We ran DFT-PBEsol on Au3Cu2 (R-3m) (remark: without LO-TO splitting) and found that its highest-frequency Γ mode without LO–TO splitting is 218 cm-1.